crystal & space group & case & functional & result \\
\hline
ordered Ge$_{0.25}$Si$_{0.75}$O$_{2}$ & P$\bar{4}$ & (001) plane strained biaxially by +1% & r2SCAN & a-axis lattice constant 4.990 Å; lattice parameter c 7.388 Å; mass density 2.572 g/cm3; ⟨d$_{NN}$⟩ 1.627 Å; minimum distance from O to its nearest neighbors 1.618 Å; d$_{max}$ from O to its first coordination shell 1.731 Å \\
ordered TiTa$_{0.5}$Nb$_{0.5}$B$_{4}$ & Pmmm & (100) plane strained biaxially by +1.5% & PET-OMat-S (machine-learned potential) & cell volume per atom 9.1 Å^3/atom \\
NaLaHfSnO$_{6}$ & I$\bar{4}$ & uniaxial [110] strain of -1.6% & r2SCAN & a-axis lattice constant 5.607 Å; lattice parameter c 8.216 Å; mass density 7.139 g/cm3; ⟨d$_{NN}$⟩ 2.141 Å; minimum distance from La to its nearest neighbors 2.461 Å; d$_{max}$ from La to its first coordination shell 2.462 Å \\
silver tantalate (AgTaO$_{3}$) & R$\bar{3}$c & - & r2SCAN & mean electronic dielectric constant ε$_{∞}$ 5.941; long-wavelength refractive index n$_{∞}$ averaged over polarisation directions 2.438; n$_{e}$ − n$_{o}$ -0.003 \\